{"compound": "second transition state in the aqueous cleavage of the Si-Sb bond of SiH2(OH)-SbH2 (a cluster model of antimony-doped silicon) by water (helped by NH3)", "system": "3 further explicit waters, etchant at 1 mol/L, associative path; at this point: Si-Sb breaks", "method": "ωB97M-V/SMD//B3LYP-D4", "Si-Sb Wiberg bond order (bond to the leaving group)": 0.76, "intrinsic atomic orbital charge on the central Si [e]": 1.03, "intrinsic atomic orbital charge on the leaving Sb [e]": -0.10}
{"compound": "second transition state in the aqueous oxidation of the Si-Sb bond of SiF3-SbH2 (a cluster model of antimony-doped silicon) by H2O2", "system": "3 further explicit waters, etchant at 1 mol/L, multistep oxidation; at this point: Sb-O forms, Si-Sb breaks, O-O breaks and H transfer", "method": "ωB97M-V/SMD//B3LYP-D4", "Si-Sb Wiberg bond order (bond to the leaving group)": 0.70, "intrinsic atomic orbital charge on the central Si [e]": 1.73, "intrinsic atomic orbital charge on the leaving Sb [e]": 0.16}
{"compound": "first intermediate in the aqueous cleavage of the Si-Sb bond of SiH2(OH)-SbH2 (a cluster model of antimony-doped silicon) by HF2⁻ with NH4⁺", "system": "3 further explicit waters, etchant at 1 mol/L, its parts already together, associative path; at this point: adduct", "method": "ωB97M-V/SMD//B3LYP-D4", "Si-Sb Wiberg bond order (bond to the leaving group)": 0.94, "intrinsic atomic orbital charge on the central Si [e]": 0.92, "intrinsic atomic orbital charge on the leaving Sb [e]": 0.09, "Si-F Wiberg bond order (new bond)": 0.38}